DFT results

With r2SCAN, we obtain for ZrAl3 (space group I4/mmm) (D0₂₃, [100] uniaxial tensile stress, other stress components relaxed to zero) (remark: past the first instability in r2SCAN) a minimum Al–Al distance at maximum stress among atoms that are neighbors in the unstrained crystal of 2.81 angstrom, a longest Al–Al bond length at peak stress (bonds as defined in the unstrained crystal) of 3.24 angstrom, a smallest zirconium–aluminum separation at maximum stress between atoms that were neighbours at zero strain of 2.75 angstrom and a maximum Zr–Al bond length at peak stress (bonds as defined in the unstrained crystal) of 3.30 angstrom. Calculations on the (101) facet of TiAl3 (space group I4/mmm) (D0_22 structure, 17.4 Å slab relaxed in a 1×1 surface cell, cleaved between planes 0.87 Å apart, Al-terminated on both sides, one face, outermost Al atom) with r2SCAN (remark: r2SCAN probably overstates the clean faces' magnetism) yield a shortest aluminum–aluminum separation, lesser of 2 distinct values of 2.63 angstrom, a d_min(Al-Al), higher of 2 distinct values of 2.657 angstrom, a local magnetic moment, smaller of 2 distinct values of 0.00 μB and a maximum of the 2 distinct atomic moments of 0.02 μB.